Calculated properties

compound & space group & case & method & remark & result \\
\hline
WMo$_2$Si$_6$(001) slab & C222 & 19.7 Å slab & optB88-vdW & doubtful: it includes the strain energy of another functional's geometry & E$_{surf}$ 2.03 J/m^2 \\
Ag6AlBi & Pmm2 & Zn incorporated on the Al sublattice (Zn_Al), 1-in-4 replacement & PBE & - & a 4.715 angstrom; b lattice parameter 6.481 angstrom; c 5.041 angstrom; avg. dopant–NN distance (12 neighbors) 2.956 angstrom; relative change in mean atomic volume -0.144 % \\
NaNCO(11$\bar{2}$0) slab & R3m & 5.2 Å slab & LDA & - & E$_{surf}$ 0.31 J/m^2 \\
SnSi$_3$CGe$_3$ & P3m1 & neutral vacancy on the germanium sublattice (V$_\text{Ge}$) (site 2 of 3), 32-site supercell & PBE & - & DOS within ~0.4 eV of E$_F$ 0.176 states/eV per atom \\
HfTiSi$_2$(100) slab & Pmn2$_1$ & 3.7 Å slab & PET-OMat-S (machine-learned potential) & - & E$_{surf}$ 1.89 J/m^2 \\
PbSnI6 & R3 & - & PBE+D3(BJ) & - & m$_e$* 0.89 m_e \\
Li2Sr6SbAsO12 & R-3 & - & PBEsol & - & K$_0$ 102 GPa \\
SiGe$_2$N$_4$(010) slab & P2$_1$/m & 4.5 Å slab & r2SCAN & - & average nearest-neighbor distance 1.726 angstrom; separation of the film's two opposite outermost atomic planes 3.714 angstrom; shortest interatomic distance 1.613 angstrom \\
GaAl$_2$Bi$_3$(010) slab & Imm2 & 20.2 Å slab & PBEsol & doubtful: the gap is so narrow that the bands may be crossed or inverted & calculated E$_g$ 0.09 eV \\
CdCl$_2$ & R$\bar{3}$m & 2D form, thickness of 3 layers & rev-vdW-DF2 & - & E$_{vac}$ − E$_{CBM}$ 4.64 eV \\
Ga2AlNP2 & Imm2 & (100) surface, 3.6 Å film & PBEsol & - & calculated E$_g$ 1.04 eV \\
CdHg$_3$SeTe$_3$ & Cm & - & Stillinger-Weber (force field) & - & polycrystalline transverse sound velocity 1.499 km s⁻¹; θ$_D$ from elastic constants 157.3 K \\